Relaxed structures from a DFT study of these cases:
- an O vacancy with added H near the interface of orthorhombic Hf0.5Zr0.5O2(100) on amorphous SiO2
- an O vacancy near the interface of orthorhombic Hf0.5Zr0.5O2(100) on amorphous SiO2

They can include metastable forms and reference structures, such as a clean host or a free molecule. Learned potentials proposed many of the starting structures, and made any amorphous part.

A periodic cell (HHf25O173Si37Zr25, charge +3), relaxed in r2SCAN:
261
Lattice="11.3069 0 0 0.0483 11.343 0 0 0 25.8547" pbc="T T T"
O 9.695 7.997 0.032
O 11.227 10.26 0.045
O 6.742 1.074 0.116
O 2.888 6.008 0.107
O 9.322 1.875 0.249
O 4.963 7.636 0.212
O 0.375 6.8 0.285
O 7.284 8.842 0.275
O 4.891 4.125 0.382
O 2.493 10.941 0.385
Zr 2.429 1.858 0.944
Zr 9.117 4.129 0.934
Hf 1.106 4.996 0.946
Hf 3.585 9.298 1.041
Zr 11.303 8.6 1.213
Hf 5.919 2.781 1.334
Zr 4.641 5.838 1.29
Zr 6.838 10.71 1.251
Hf 10.47 0.612 1.425
Hf 8.234 7.399 1.419
O 8.8 10.747 1.739
O 4.257 1.605 1.768
O 10.924 3.705 1.816
O 6.588 6.205 1.867
O 1.888 8.457 1.864
O 7.68 3.332 2.411
O 2.03 3.412 2.439
O 5.316 10.094 2.377
O 0.938 1.098 2.456
O 3.171 5.591 2.637
O 8.895 5.611 2.589
O 9.909 7.935 2.579
O 6.492 1.029 2.727
O 4.177 7.911 2.651
O 11.038 10.244 2.693
O 0.689 6.157 2.926
O 5.273 4.046 2.991
O 7.485 8.679 2.985
O 9.785 1.634 3.097
O 3.014 10.736 3.055
Zr 4.597 0.524 3.609
Zr 0.256 2.861 3.607
Zr 7.05 5.124 3.644
Zr 2.426 7.345 3.609
Zr 9.264 9.711 3.721
Hf 7.946 1.824 4.007
Hf 3.421 4.088 4.011
Hf 10.3 6.311 4.018
Hf 5.648 8.603 3.954
Hf 1.255 10.897 3.981
O 3.486 1.998 4.462
O 10.328 4.248 4.522
O 5.813 6.541 4.486
O 1.235 8.8 4.5
O 8.086 11.116 4.531
O 0.5 1.296 5.043
O 5.062 10.35 5.028
O 7.29 3.563 5.06
O 2.75 5.826 5.129
O 9.566 8.104 5.071
O 1.672 3.57 5.247
O 8.457 5.841 5.229
O 6.168 1.312 5.333
O 3.931 8.099 5.263
O 10.705 10.396 5.282
O 4.676 4.265 5.728
O 0.173 6.527 5.738
O 6.952 8.824 5.691
O 2.453 11.091 5.743
O 9.16 2.026 5.765
Zr 2.295 1.811 6.287
Zr 9.1 4.091 6.287
Zr 4.565 6.359 6.273
Zr 0.068 8.642 6.265
Zr 6.846 10.904 6.281
Hf 10.361 0.644 6.608
Hf 8.117 7.441 6.586
Hf 3.642 9.69 6.607
Hf 5.846 2.886 6.658
Hf 1.355 5.144 6.663
O 6.414 6.251 7.138
O 1.921 8.555 7.146
O 4.125 1.751 7.196
O 10.939 3.988 7.184
O 8.673 10.85 7.189
O 0.811 1.151 7.639
O 7.604 3.455 7.739
O 3.136 5.667 7.738
O 9.88 7.975 7.66
O 5.387 10.253 7.665
O 11.038 10.229 7.843
O 8.772 5.702 7.855
O 4.276 7.991 7.877
O 6.518 1.173 7.993
O 1.975 3.41 7.976
O 9.747 1.772 8.443
O 0.744 6.277 8.38
O 7.507 8.575 8.356
O 3.045 10.821 8.406
O 5.217 3.962 8.463
Zr 6.931 5.237 8.901
Zr 2.493 7.454 8.874
Zr 9.211 9.762 8.888
Zr 4.721 0.657 8.96
Zr 0.146 2.908 8.959
Hf 10.187 6.452 9.172
Hf 1.193 10.861 9.157
Hf 7.914 1.95 9.346
Hf 5.689 8.736 9.278
Hf 3.397 4.07 9.354
O 5.659 6.611 9.735
O 1.206 8.793 9.682
O 10.281 4.382 9.839
O 3.479 1.99 9.995
O 8.275 11.308 10
O 0.571 1.236 10.182
O 9.605 8.183 10.265
O 5.162 10.483 10.26
O 2.701 5.866 10.358
O 8.383 6.015 10.423
O 10.701 10.399 10.387
O 7.276 3.732 10.451
O 6.166 1.48 10.644
O 3.889 8.232 10.561
O 1.563 3.598 10.698
O 7.002 8.969 10.973
O 4.608 4.303 11.118
O 11.26 6.56 11.051
O 9.159 2.254 11.175
O 2.244 10.857 11.179
Zr 4.472 6.429 11.444
Zr 0.138 8.682 11.448
Zr 2.149 1.604 11.519
Zr 9.041 4.32 11.496
Hf 10 0.463 11.673
Zr 6.752 10.984 11.682
Hf 8.228 7.601 11.844
Hf 1.216 5.351 11.882
Hf 5.924 3.062 12.071
O 6.387 6.4 12.204
O 1.853 8.11 12.306
Hf 3.335 9.495 12.277
O 10.86 4.096 12.591
O 8.486 11.131 12.613
O 0.226 1.558 12.761
O 9.885 8.225 12.91
O 3.472 1.19 12.968
O 8.773 5.861 13.048
O 11.01 10.377 12.961
O 3.1 5.587 13.102
O 5.079 10.456 13.072
O 6.101 1.302 13.158
O 4.573 7.748 13.208
O 7.451 3.827 13.251
O 1.887 3.387 13.352
Si 0.286 2.983 13.473
Si 6.084 7.292 13.595
O 7.262 8.344 13.563
Si 4.757 0.589 13.737
O 4.664 3.519 13.699
O 0.787 6.01 13.828
Si 10.319 9.345 14.006
Si 3.246 4.045 14.109
Si 7.74 5.194 14.113
O 2.622 9.965 14.123
Si 2.211 6.29 14.473
O 6.457 6.072 14.658
O 0.253 8.811 14.899
O 11.043 2.913 15.004
O 9.168 9.662 15.113
Si 1.827 9.103 15.2
O 2.504 7.616 15.306
O 4.655 0.771 15.37
O 2.801 5.027 15.36
O 8.614 4.988 15.517
O 2.885 2.647 15.628
Si 10.605 1.782 16.017
O 0.281 0.56 16.132
O 9.068 1.275 16.077
H 2.468 3.314 16.198
Si 4.189 1.933 16.375
Si 9.496 5.848 16.519
O 9.428 7.412 16.535
O 5.278 3.141 16.564
Si 9.182 9.052 16.608
O 1.752 9.812 16.689
O 10.95 5.136 16.801
Si 0.487 10.654 17.22
O 7.775 9.22 17.417
O 10.42 9.775 17.379
Si 8.695 1.766 17.575
O 10.25 2.68 17.594
O 7.658 2.928 17.608
Si 6.171 3.528 17.842
O 3.726 1.5 17.874
Si 10.537 4.279 18.111
O 6.448 5.108 18.103
O 9.073 5.192 18.208
O 0.593 0.168 18.585
O 8.622 0.642 18.654
Si 7.181 8.776 18.881
O 5.613 2.756 19.126
Si 7.606 5.68 19.087
O 7.772 7.26 19.101
O 5.582 8.678 19.142
Si 4.316 1.805 19.382
O 0.149 4.261 19.379
O 1.047 6.738 19.596
O 1.071 9.393 19.805
O 7.747 9.859 19.942
O 4.785 0.439 20.069
Si 0.422 10.837 20.054
Si 8.68 11.163 20.087
O 3.219 8.057 20.314
O 3.364 2.564 20.439
Si 0.944 5.321 20.381
Si 1.609 8.031 20.438
O 10.165 10.683 20.383
O 7.557 4.975 20.506
Si 4.762 8.451 20.556
O 2.43 4.87 20.726
O 4.995 4.501 21.108
O 1.031 0.395 21.181
O 8.145 0.883 21.167
Si 3.527 3.895 21.394
O 5.505 7.274 21.369
O 4.869 9.715 21.543
Si 4.756 11.306 21.638
Si 6.498 4.52 21.706
O 0.089 5.464 21.728
O 0.95 7.919 21.916
O 6.957 3.045 22.112
O 3.342 0.389 22.328
Si 7.264 1.491 22.375
O 5.915 0.626 22.474
Si 1.776 0.627 22.593
Si 0.416 6.653 22.816
O 6.515 5.569 22.933
O 3.37 3.738 22.996
Si 5.578 6.908 22.958
O 1.469 2.124 23.118
O 4.126 6.684 23.604
O 8.125 1.412 23.736
O 10.392 6.828 23.69
O 1.314 10.9 23.695
O 1.651 6.298 23.763
O 6.285 8.12 23.779
Si 2.537 2.881 24.126
Si 2.863 6.968 24.632
O 3.356 1.774 24.946
O 2.709 8.496 25.128
Si 7.946 1.909 25.25
Si 10.197 6.467 25.281
Si 5.923 8.652 25.255
Si 1.179 11.09 25.282
O 1.87 3.605 25.464
O 10.695 4.822 25.513
O 7.458 3.412 25.605
O 5.241 10.084 25.587
O 0.619 1.222 25.771
O 8.644 5.913 25.819

A periodic cell (HHf25O173Si37Zr25, net moment 1 μB), relaxed in r2SCAN:
261
Lattice="11.3069 0 0 0.0483 11.343 0 0 0 25.8547" pbc="T T T"
O 9.684 7.999 0.014
O 11.185 10.278 0.036
O 6.727 1.072 0.149
O 2.874 6.009 0.166
O 4.946 7.649 0.229
O 9.302 1.88 0.265
O 0.344 6.787 0.319
O 7.264 8.84 0.254
O 4.874 4.118 0.399
O 2.448 10.922 0.359
Zr 2.422 1.85 0.945
Zr 9.11 4.126 0.941
Hf 1.091 4.977 0.944
Hf 3.556 9.296 1.045
Zr 11.292 8.614 1.195
Zr 4.644 5.839 1.301
Zr 6.831 10.698 1.265
Hf 10.46 0.619 1.435
Hf 5.91 2.78 1.356
Hf 8.23 7.402 1.404
O 8.794 10.744 1.736
O 4.25 1.596 1.771
O 10.914 3.685 1.819
O 6.597 6.196 1.854
O 1.864 8.449 1.872
O 7.688 3.324 2.425
O 2.026 3.418 2.436
O 5.316 10.089 2.394
O 0.936 1.095 2.459
O 8.898 5.612 2.581
O 9.912 7.931 2.565
O 6.482 1.027 2.74
O 3.207 5.591 2.67
O 4.16 7.921 2.655
O 11.034 10.244 2.688
O 0.7 6.128 2.934
O 5.286 4.033 3.001
O 7.482 8.678 2.966
O 3.007 10.73 3.029
O 9.782 1.624 3.107
Zr 4.593 0.514 3.617
Zr 0.261 2.859 3.617
Zr 2.423 7.336 3.621
Zr 7.06 5.121 3.652
Zr 9.267 9.704 3.726
Hf 7.945 1.82 4.02
Hf 3.427 4.085 4.025
Hf 10.307 6.306 4.017
Hf 5.647 8.598 3.959
Hf 1.255 10.892 3.984
O 3.49 1.992 4.454
O 10.329 4.243 4.513
O 5.818 6.537 4.463
O 1.237 8.8 4.494
O 8.086 11.107 4.523
O 0.504 1.292 5.036
O 5.062 10.345 5.03
O 7.293 3.563 5.062
O 2.75 5.822 5.13
O 9.568 8.099 5.06
O 1.677 3.563 5.237
O 8.469 5.836 5.221
O 6.178 1.304 5.336
O 3.939 8.091 5.261
O 10.711 10.392 5.276
O 4.683 4.258 5.718
O 0.182 6.526 5.721
O 6.959 8.817 5.674
O 2.469 11.088 5.721
O 9.163 2.02 5.761
Zr 2.304 1.809 6.295
Zr 9.106 4.089 6.304
Zr 4.572 6.355 6.288
Zr 0.073 8.639 6.277
Zr 6.85 10.898 6.294
Hf 10.364 0.641 6.618
Hf 8.121 7.434 6.594
Hf 3.649 9.687 6.618
Hf 5.858 2.885 6.669
Hf 1.364 5.143 6.667
O 6.43 6.235 7.108
O 1.927 8.56 7.128
O 4.135 1.745 7.188
O 10.948 3.98 7.169
O 8.679 10.84 7.172
O 0.825 1.139 7.615
O 9.89 7.964 7.647
O 7.623 3.442 7.729
O 3.147 5.664 7.705
O 5.401 10.244 7.665
O 8.78 5.698 7.849
O 11.037 10.228 7.836
O 4.279 7.989 7.869
O 6.525 1.169 7.988
O 1.99 3.403 7.952
O 7.51 8.572 8.329
O 9.761 1.761 8.431
O 5.235 3.958 8.431
O 0.75 6.275 8.35
O 3.058 10.823 8.383
Zr 6.94 5.233 8.924
Zr 2.504 7.444 8.892
Zr 9.213 9.753 8.896
Zr 4.74 0.654 8.977
Zr 0.172 2.897 8.967
Hf 10.207 6.439 9.189
Hf 1.213 10.844 9.16
Hf 5.7 8.719 9.297
Hf 7.927 1.943 9.363
Hf 3.421 4.052 9.363
O 5.691 6.622 9.689
O 1.205 8.785 9.655
O 10.307 4.372 9.832
O 3.514 1.978 9.998
O 8.268 11.289 9.969
O 0.611 1.228 10.14
O 9.603 8.173 10.242
O 2.721 5.838 10.271
O 5.15 10.476 10.267
O 7.296 3.721 10.43
O 8.408 5.997 10.411
O 10.705 10.399 10.376
O 6.181 1.476 10.646
O 3.889 8.22 10.554
O 1.596 3.558 10.653
O 7.02 8.966 10.947
O 11.306 6.565 11.028
O 4.658 4.311 11.064
O 2.252 10.855 11.138
O 9.161 2.223 11.156
Zr 2.166 1.576 11.542
Zr 9.041 4.301 11.513
Zr 4.455 6.419 11.465
Zr 0.137 8.687 11.46
Hf 10.009 0.437 11.688
Zr 6.747 10.979 11.692
Hf 8.239 7.581 11.848
Hf 1.223 5.283 11.87
Hf 5.91 3.068 12.132
O 6.389 6.396 12.168
O 1.835 8.241 12.297
Hf 3.357 9.526 12.312
O 10.857 4.009 12.546
O 8.475 11.129 12.601
O 0.259 1.503 12.66
O 3.002 5.826 12.85
O 9.89 8.213 12.897
O 3.474 1.016 12.98
O 8.787 5.835 13.012
O 10.99 10.353 12.96
O 5.168 10.404 13.097
O 6.089 1.288 13.159
O 4.62 7.761 13.202
O 1.875 3.296 13.311
O 7.46 3.832 13.256
Si 0.258 2.894 13.466
O 7.292 8.318 13.538
O 4.53 3.448 13.593
Si 6.114 7.261 13.586
Si 4.793 0.517 13.793
O 0.79 5.888 13.787
Si 10.337 9.309 14.033
Si 7.832 5.178 14.175
O 2.699 9.889 14.172
Si 2.269 6.158 14.335
Si 3.161 3.534 14.402
O 6.506 6.049 14.636
O 0.303 8.741 14.839
O 10.988 2.722 14.922
O 9.205 9.637 15.139
O 2.879 4.915 15.191
O 2.533 7.473 15.211
Si 1.874 8.962 15.19
O 4.747 0.664 15.419
O 2.862 2.378 15.502
O 8.722 4.995 15.509
O 0.403 0.382 16.021
Si 11.071 1.843 16.286
Si 4.109 1.832 16.375
O 5.087 3.136 16.522
O 9.441 7.386 16.505
Si 9.212 8.99 16.643
Si 9.507 5.782 16.707
O 1.796 9.598 16.699
O 9.576 1.555 16.787
O 11.028 5.241 16.779
Si 0.565 10.547 17.156
O 7.522 2.959 17.34
O 0.548 2.757 17.353
O 7.798 9.228 17.444
O 10.473 9.72 17.386
Si 0.774 4.344 17.648
Si 6.083 3.544 17.729
O 3.681 1.404 17.884
Si 8.632 2.012 18.008
O 6.241 5.124 18.059
O 8.849 5.401 18.137
O 0.825 0.017 18.526
O 7.916 0.701 18.646
Si 7.488 5.724 18.942
Si 7.127 8.854 18.898
H 9.396 2.716 19.045
O 5.56 2.773 19.052
O 7.431 7.304 19.159
O 5.518 8.995 19.198
Si 4.267 1.851 19.349
O 0.494 4.5 19.252
O 1.3 6.968 19.708
O 7.854 9.792 20.004
Si 0.29 10.992 19.988
Si 8.442 11.292 19.997
O 4.732 0.535 20.139
O 0.566 9.425 20.136
O 10.033 11.273 20.053
O 3.299 2.653 20.39
O 7.502 5.023 20.392
Si 1.11 5.489 20.352
O 3.115 8.766 20.427
Si 1.576 8.287 20.607
Si 4.725 8.784 20.619
O 2.566 5.066 20.887
O 0.921 0.512 21.153
O 5.053 4.42 21.159
O 7.911 0.806 21.259
Si 3.554 3.922 21.407
O 5.21 7.428 21.359
Si 6.573 4.604 21.645
Si 4.678 0.15 21.719
O 0.152 5.577 21.656
O 5.108 9.934 21.699
O 1.116 7.966 22.133
O 7.173 3.219 22.197
O 3.228 0.376 22.331
Si 7.201 1.631 22.418
Si 1.671 0.672 22.558
O 5.704 1.05 22.584
O 6.521 5.738 22.808
Si 0.465 6.646 22.84
Si 5.485 6.987 22.897
O 3.391 3.687 23.011
O 1.41 2.154 23.153
O 4.107 6.645 23.658
O 10.415 6.806 23.694
O 1.206 10.94 23.67
O 8.078 1.411 23.767
O 6.192 8.183 23.755
O 1.623 6.19 23.857
Si 2.529 2.869 24.125
Si 2.837 6.931 24.66
O 3.324 1.746 24.955
O 2.673 8.466 25.143
Si 5.886 8.667 25.249
Si 7.922 1.91 25.271
Si 10.194 6.457 25.276
Si 1.133 11.11 25.259
O 1.882 3.597 25.48
O 10.687 4.805 25.518
O 7.435 3.413 25.634
O 5.212 10.097 25.614
O 0.593 1.237 25.785
O 8.643 5.908 25.814

A periodic cell (HHf25O173Si37Zr25, charge +2, net moment 1 μB), relaxed in r2SCAN:
261
Lattice="11.3069 0 0 0.0483 11.343 0 0 0 25.8547" pbc="T T T"
O 9.676 7.997 0.015
O 11.206 10.267 0.029
O 6.737 1.072 0.111
O 2.862 6.006 0.103
O 4.934 7.649 0.21
O 9.309 1.882 0.258
O 0.344 6.79 0.287
O 7.259 8.838 0.268
O 4.865 4.11 0.387
O 2.47 10.936 0.372
Zr 2.425 1.855 0.925
Zr 9.106 4.126 0.932
Hf 1.087 4.982 0.915
Hf 3.561 9.293 1.03
Zr 11.291 8.604 1.188
Zr 6.828 10.709 1.243
Hf 5.915 2.778 1.335
Zr 4.63 5.839 1.264
Hf 10.465 0.613 1.417
Hf 8.223 7.4 1.407
O 8.792 10.742 1.732
O 4.252 1.596 1.762
O 10.915 3.7 1.814
O 6.578 6.198 1.851
O 1.867 8.455 1.866
O 7.683 3.329 2.416
O 2.028 3.416 2.428
O 5.32 10.098 2.389
O 0.933 1.098 2.45
O 3.192 5.595 2.635
O 8.887 5.614 2.587
O 9.906 7.935 2.563
O 6.49 1.033 2.725
O 4.163 7.927 2.653
O 11.034 10.243 2.685
O 0.693 6.147 2.923
O 5.28 4.03 2.995
O 7.482 8.67 2.985
O 3.011 10.737 3.047
O 9.784 1.628 3.098
Zr 4.595 0.521 3.603
Zr 0.259 2.86 3.599
Zr 7.046 5.123 3.638
Zr 2.418 7.341 3.602
Zr 9.261 9.71 3.712
Hf 7.948 1.825 4.006
Hf 3.425 4.088 4
Hf 10.302 6.312 4.005
Hf 5.642 8.605 3.954
Hf 1.253 10.897 3.976
O 3.492 1.995 4.463
O 10.335 4.249 4.518
O 5.815 6.544 4.471
O 1.239 8.806 4.5
O 8.083 11.113 4.53
O 0.505 1.297 5.04
O 5.061 10.355 5.043
O 7.295 3.566 5.058
O 2.753 5.823 5.11
O 9.567 8.106 5.061
O 1.677 3.566 5.238
O 8.464 5.841 5.226
O 6.173 1.312 5.336
O 3.934 8.099 5.27
O 10.704 10.399 5.28
O 4.682 4.263 5.715
O 0.181 6.535 5.721
O 6.952 8.828 5.693
O 2.461 11.093 5.736
O 9.166 2.028 5.763
Zr 2.308 1.812 6.283
Zr 9.108 4.096 6.288
Zr 4.574 6.356 6.268
Zr 0.07 8.646 6.262
Zr 6.848 10.906 6.281
Hf 10.37 0.651 6.606
Hf 1.36 5.145 6.643
Hf 8.123 7.439 6.58
Hf 3.65 9.694 6.616
Hf 5.858 2.895 6.657
O 6.429 6.249 7.118
O 1.918 8.582 7.15
O 4.133 1.763 7.219
O 10.943 3.995 7.186
O 8.676 10.862 7.184
O 0.821 1.154 7.63
O 7.62 3.456 7.731
O 3.136 5.673 7.69
O 9.882 7.981 7.654
O 5.405 10.257 7.709
O 11.038 10.233 7.847
O 8.789 5.709 7.864
O 4.273 8 7.884
O 6.52 1.18 7.994
O 1.982 3.415 7.967
O 0.746 6.299 8.345
O 7.508 8.582 8.347
O 9.761 1.783 8.447
O 5.241 3.99 8.434
O 3.059 10.844 8.386
Zr 6.944 5.25 8.907
Zr 2.486 7.443 8.866
Zr 9.204 9.768 8.876
Zr 4.734 0.658 8.977
Zr 0.164 2.92 8.966
Hf 1.213 10.886 9.144
Hf 10.213 6.461 9.187
Hf 7.921 1.961 9.345
Hf 3.426 4.065 9.34
Hf 5.7 8.731 9.29
O 5.703 6.657 9.702
O 1.245 8.82 9.72
O 10.358 4.422 9.885
O 3.526 1.994 10.012
O 8.264 11.304 9.988
O 0.594 1.253 10.174
O 2.734 5.838 10.26
O 9.619 8.193 10.256
O 7.3 3.735 10.434
O 8.424 6.009 10.426
O 10.7 10.425 10.38
O 5.047 10.464 10.374
O 6.183 1.474 10.641
O 3.856 8.216 10.565
O 1.613 3.56 10.685
O 0.096 6.658 11.035
O 7.017 8.999 10.954
O 4.661 4.322 11.07
O 2.276 10.914 11.095
O 9.167 2.252 11.162
Zr 0.099 8.759 11.441
Zr 2.183 1.607 11.538
Zr 9.036 4.319 11.527
Zr 4.472 6.41 11.461
Hf 10.024 0.486 11.683
Zr 6.798 11.009 11.691
Hf 8.223 7.587 11.839
Hf 1.225 5.289 11.854
Hf 5.921 3.082 12.109
Hf 3.542 9.637 12.107
O 6.403 6.392 12.177
O 1.908 8.428 12.416
O 10.87 4.033 12.563
O 8.504 11.177 12.628
O 0.255 1.518 12.725
O 2.979 5.885 12.83
O 9.877 8.219 12.873
O 3.491 0.994 12.989
O 8.792 5.844 13.048
O 10.975 10.357 12.974
O 5.201 10.414 13.139
O 6.118 1.308 13.152
O 4.635 7.789 13.168
O 7.455 3.842 13.258
O 1.903 3.3 13.373
Si 0.29 2.934 13.472
O 7.299 8.329 13.535
O 4.554 3.462 13.6
Si 6.114 7.279 13.585
Si 4.833 0.545 13.795
O 0.794 5.902 13.792
Si 10.287 9.303 14.021
O 2.547 9.855 13.979
Si 7.804 5.186 14.182
Si 2.272 6.186 14.331
Si 3.207 3.57 14.437
O 6.489 6.072 14.645
O 0.234 8.707 14.844
O 11.011 2.8 14.96
Si 1.802 8.963 15.131
O 9.161 9.616 15.137
O 2.921 4.968 15.191
O 2.518 7.514 15.207
O 4.792 0.661 15.422
O 2.98 2.451 15.589
O 8.638 4.951 15.56
O 0.19 0.382 16.001
Si 10.569 1.659 15.973
O 8.993 1.292 16.06
Si 4.23 1.839 16.409
O 9.416 7.347 16.487
O 5.318 3.056 16.59
Si 9.168 8.948 16.629
O 1.767 9.733 16.584
Si 9.419 5.759 16.747
O 10.915 5.109 16.854
Si 0.482 10.552 17.147
H 1.421 3.395 17.259
O 7.768 9.194 17.441
O 10.438 9.666 17.376
O 10.403 2.53 17.495
Si 8.746 1.878 17.564
O 7.715 3.046 17.631
Si 0.16 3.911 17.771
O 3.776 1.389 17.902
Si 6.181 3.532 17.873
O 6.263 5.117 18.179
O 8.832 5.429 18.22
O 0.647 0.094 18.492
O 8.612 0.74 18.634
Si 7.106 8.862 18.914
O 5.661 2.686 19.14
Si 7.495 5.756 19.077
O 5.492 8.879 19.173
O 0.192 4.194 19.346
O 7.519 7.346 19.266
Si 4.346 1.77 19.393
O 1.036 6.7 19.589
O 0.922 9.328 19.78
O 7.726 9.968 19.928
Si 0.415 10.83 19.985
O 4.793 0.428 20.139
Si 8.663 11.268 20.053
Si 0.9 5.267 20.347
O 3.15 8.149 20.302
O 3.359 2.56 20.405
Si 1.547 8.008 20.419
O 10.162 10.824 20.354
O 7.485 5.017 20.506
Si 4.692 8.531 20.566
O 2.396 4.871 20.76
O 1.115 0.333 21.113
O 4.957 4.504 21.104
O 8.127 0.965 21.159
O 5.408 7.313 21.349
Si 3.501 3.885 21.371
O 4.796 9.729 21.644
Si 6.465 4.553 21.687
O 0.051 5.429 21.708
Si 4.756 11.325 21.704
O 0.92 7.889 21.914
O 6.908 3.088 22.168
O 3.355 0.458 22.396
Si 7.253 1.538 22.377
O 5.933 0.629 22.528
Si 1.768 0.618 22.559
Si 0.38 6.614 22.786
O 6.45 5.604 22.924
Si 5.518 6.937 22.926
O 3.347 3.706 22.98
O 1.42 2.104 23.102
O 4.076 6.712 23.604
O 8.138 1.444 23.733
O 10.362 6.804 23.676
O 1.29 10.898 23.671
O 1.598 6.276 23.773
O 6.238 8.139 23.765
Si 2.502 2.863 24.095
Si 2.811 6.965 24.62
O 3.321 1.766 24.939
O 2.655 8.489 25.141
Si 7.938 1.915 25.245
Si 5.896 8.659 25.242
Si 10.175 6.46 25.265
Si 1.162 11.093 25.257
O 1.846 3.596 25.442
O 10.674 4.811 25.503
O 7.441 3.413 25.62
O 5.218 10.091 25.594
O 0.604 1.222 25.765
O 8.63 5.909 25.819
